metal–insulator–metal stack of o-Hf<sub>0.5</sub>Zr<sub>0.5</sub>O<sub>2</sub> and two W(001) contacts, enriched in oxygen by 6.0 atoms per nm², Zr atom (bonded to 7 O at 1.99 to 2.52 Å; 3.1 Å into the orthorhombic Hf0.5Zr0.5O2 from the electrode's outer plane that the polarization points towards) in a stack
functional: PBEsol ΔSCF on r2SCAN geometries
remark: atoms' shifts narrowly missed their lab check; one small model of the interface; the stack has a lower, rebuilt form; a final state screened by an electron from the metal, up to 1 eV under the poorly screened one; the oxide's binding energies are probably too high
ΔBE (Zr 3d, Fermi-referenced solid minus vacuum-referenced ZrF<sub>4</sub> gas): -9.40 eV